First-principles data

V9Ti2Re (space group #65) (+1% equibiaxial strain in (010)) was studied in PBEsol, where its lowest ω_opt(Γ) (< 0 if imaginary) equals 134.4 cm-1.
CaInFeF6 (space group #149) was studied in HSE06, where its ΔHf equals -2.90 eV atom⁻¹.
SrLaPd2 (space group P4/mmm) was studied in GAM, where its bulk modulus equals 40 GPa.
Ti3PtS4Se2Te2 (space group #1) was studied in r²SCAN+D3(BJ), where its ΔHf equals -1.09 eV atom⁻¹.
barium calcium tungsten oxide (space group #12) ([001] axis strained uniaxially by -1%) was studied in PET-OMat-S (machine-learned potential), where its strain energy per atom equals 0.749 meV atom⁻¹ and its uniaxial stress (tension positive) equals -1.520 GPa.
Within AM05+U, Cu2CdSiS2Te2 (space group #5) ([001] axis strained uniaxially by +2%) is found to have an atomic volume of 23.0 A^3/atom.
Within optB88-vdW, Na2H2SSe (space group #6) is found to have a theoretical minimum direct energy gap of 2.874 eV.
K2TiRuF6 (space group #225) was studied in PBEsol (remark: doubtful), where its lowest ω_opt(Γ) (< 0 if imaginary) equals -75.46 cm-1.